hfac* + NH3* → Hhfac* + NH2* on Rh(100), Hhfac: hexafluoroacetylacetone (enol), hfac: hexafluoroacetylacetonate by rev-vdW-DF2 => N-H distance in the transition state (breaking bond) 1.70 Å, O-H distance in the transition state (forming bond) 1.04 Å, magnitude of the transition state's imaginary frequency (rigid slab) 249 cm-1, net Bader charge on the adsorbate in the transition state -1.00 e, zero-point correction to the forward barrier -0.07 eV
surface reaction Ta(CH3O)5(NH)(ads) → Ta(CH3OH)(CH3O)4N(ads) on N-terminated ε-TaN(10-11) by rev-vdW-DF2 => N-H distance in the transition state (breaking bond) 1.37 Å, O-H distance in the transition state (forming bond) 1.16 Å, magnitude of the transition state's imaginary frequency (rigid slab) 1142 cm-1, net Bader charge on the adsorbate in the transition state -1.48 e, zero-point correction to the forward barrier -0.12 eV
the reaction NH3* → NH2* + H* on Mo(321) precovered with 6.3 I per nm², 1.11 nm² cell by rev-vdW-DF2 (remark: the barrier may be too high, as the path starts above the reactants' lowest state; the layer rearranges into a higher form than its reference, and a lower one may exist) => N-H distance in the transition state (breaking bond) 1.37 Å, magnitude of the transition state's imaginary frequency (rigid slab) 1313 cm-1, net Bader charge on the adsorbate in the transition state -0.30 e, zero-point correction to the forward barrier -0.18 eV
dissociation of NH2* into NH* and H* on the Si-terminated (112) surface of tetragonal WSi2 precovered with 14.5 Si/nm², in-plane cell area 1.24 nm² by rev-vdW-DF2 (remark: the surface itself rearranges; the layer rearranges into a lower form than its reference; the search may have missed a lower arrangement of the layer) => N-H distance in the transition state (breaking bond) 1.52 Å, magnitude of the transition state's imaginary frequency (rigid slab) 1185 cm-1, net Bader charge on the adsorbate in the transition state -1.34 e, zero-point correction to the forward barrier -0.14 eV